According to r2SCAN meta-GGA, Li$_4$NbO$_5$ [#2] has an energy of formation of -2.32 eV/atom.